intermetallic Ca5Cu2Sn5 (space group Immm) was studied in r2SCAN, where its nearest neighbours (Cu–Sn) equals 2.68 Å, its nearest neighbours (Ca–Sn) equals 3.04 Å, its nearest neighbours (Sn–Sn) equals 3.08 Å and its nearest neighbours (Ca–Cu) equals 3.13 Å. titanium tin antimonide (Ti5Sn2Sb) (space group Pbam) was studied in r2SCAN, where its magnetic moment equals 0.15 μB/atom. Within r2SCAN+rVV10, C11H10BrF3N2O3S (space group P-1) is found to have an electrons per atom (filled shells, C 2p) of 2.7, a band centre from the valence band top (filled shells, C 2p) of -4.70 eV, an electrons per atom (filled shells, H 1s) of 0.7, a band centre from the valence band top (filled shells, H 1s) of -5.51 eV, an electrons per atom (filled shells, O 2p) of 4.8 and a band centre from the valence band top (filled shells, O 2p) of -2.37 eV. cesium lanthanum neptunium sulfide (Cs3La2NpS6) (space group C2/m) was studied in r2SCAN+rVV10, where its largest spin moment within a sphere equals 3.65 μB. Within r2SCAN, intermetallic HfNiPtIn (space group F-43m) is found to have an interband ε2 (3 eV) of 11 and an interband ε2 (5 eV) of 13. Within r2SCAN, francium niobium oxide (FrNbO3) (space group P-1) is found to have a nearest neighbours (Nb–O) of 1.79 Å and a nearest neighbours (Fr–O) of 3.00 Å. intermetallic CoNi2Cu (space group R3m) was studied in r2SCAN, where its log moment slope with log volume equals 0.60 and its hydrostatic bulk modulus equals 203 GPa. sodium silver plutonium iodide (Na2AgPuI6) (space group R3) was studied in r2SCAN+U, where its band centre from the valence band top (filled shells, I 5p) equals -1.62 eV. LiHgPO4 (space group P-421m) was studied in r2SCAN, where its calculated gap slope with log volume equals -1.67 eV and its calculated least direct gap slope with log volume equals -3.54 eV. Within r2SCAN, strontium zinc gallium silicide (SrZn2GaSi) (space group Imm2) is found to have a states at the Fermi level of 0.20 per eV per atom. strontium gold indium nitride (Sr8Au3In4N5) (space group Immm) was studied in r2SCAN, where its nearest neighbours (Au–N) equals 1.97 Å, its nearest neighbours (Sr–N) equals 2.43 Å and its nearest neighbours (In–In) equals 3.13 Å. Within r2SCAN, lanthanum ruthenium gold carbide (La8RuAu2C) (space group P-1) is found to have a magnetisation of 0.043 T and a spin polarisation at Fermi level of 5 %. Within r2SCAN, francium scandium fluoride (FrScF4) (space group Cmcm) is found to have an electrons per atom (filled shells, Sc 3d) of 1.0, a band centre from the valence band top (filled shells, Sc 3d) of -2.13 eV, an electrons per atom (filled shells, F 2p) of 5.6 and a band centre from the valence band top (filled shells, F 2p) of -1.28 eV. Within r2SCAN+rVV10 shifted to the HSE06 gap, Bi3SbTe6 (space group R-3m) is found to have a calculated onset above band gap of 0.24 eV, an onset of direct absorption at 10 per μm of 1.24 eV, a direct absorption at 589 nm of 88 per μm and an efficiency of an ideal solar cell 0.5 μm thick by direct absorption of 20.5 %. sodium molybdenum fluoride (Na3MoF6) (space group P21/c) was studied in r2SCAN+U, where its mean Bader charge (Na) equals 0.91 e, its mean Bader charge (Mo) equals 2.14 e and its mean Bader charge (F) equals -0.81 e. Gd2SnS5 (space group Pbam) was studied in r2SCAN shifted to the HSE06 gap, where its calculated onset above band gap equals 0.38 eV, its onset of direct absorption at 10 per μm equals 2.41 eV, its direct absorption at 589 nm equals 3.5 per μm and its efficiency of an ideal solar cell 0.5 μm thick by direct absorption equals 20.7 %.